Calculated properties

RPBE run on W diffusion along the coincidence interface of Ru(0001) with Ti(0001), matched at 16:13 surface cells, rotated by 13.9°, Ti strained by 2.2% and 2.2% (remark: the same calculation in r2SCAN missed its lab check; an idealized interface; metastable, as the host can rebuild around the defect) finished: energy of the pair of substitutional W and a vacancy on Ru sites above the most stable state of W there = 1.88 eV, energy of the W interstitial or interstitialcy above the most stable state of W there = 0.35 eV
RPBE run on W diffusion along the coincidence interface of Ru(0001) with Ta-terminated WC-type TaN(0001), 16:13 surface unit cells, twist angle 13.9°, in-plane strain in TaN of 2.2% and 2.2% (remark: the same calculation in r2SCAN missed its lab check; an idealized interface; metastable, as the host can rebuild around the defect) finished: energy of the pair of substitutional W and a vacancy on Ru sites above the most stable state of W there = 1.33 eV